CrF6Ni (space group No. 148) was studied in HSE06, where its calculated minimum direct energy gap equals 2.62 eV.